Simulation summary

reaction SnFI(g) + e⁻ → SnI⁺(g) + F⁻(g) + e⁻ by r2SCAN-D4//ωB97X-D3(BJ) (remark: not checked against measurements) => thermochemical threshold at 0 K 8.76 eV
EtOH adsorbed on amorphous SiO2 with 4.1 Si-CH3 per nm², associative (non-dissociative) adsorption at 0.69 nm⁻² by r2SCAN+rVV10 (remark: one small patch, and a learned potential made the glass) => closest nonbonded contact between adsorbate H and surface O 2.34 angstrom
GaAs (F-43m), As vacancy at the As core of the 90° Shockley partial, Burgers vector 1/6⟨112⟩, line along ⟨110⟩, glide plane (111), core structure: glide set, with the double-period reconstruction, one defect per 16.0 Å of line by r2SCAN meta-GGA (remark: this method missed its lab check in Si; includes the potential of a charged line, which depends on the cell; a neighbour fills the vacancy at the core or in the bulk) => Eb to the dislocation (Eb > 0 attractive), EF − E_VBM = 0.2 eV 1.81 eV, Eb to the dislocation (Eb > 0 attractive), EF − E_VBM = 0.82 eV 3.00 eV
amorphous InGaZnO4, O atom (bonded to 2 In and 1 Ga; 2.80 Å from the defect) at an O vacancy (charge 0; the missing O was bonded to 2 In and 1 Ga; nearest metals In at 1.9 Å, In at 1.9 Å, Ga at 3.0 Å, In at 3.1 Å and Ga at 3.5 Å) by HSE06 on r2SCAN geometries (remark: such values missed their lab check; a learned potential made the glass) => C_Q (e²qQ/h) of ¹⁷O 4.99 MHz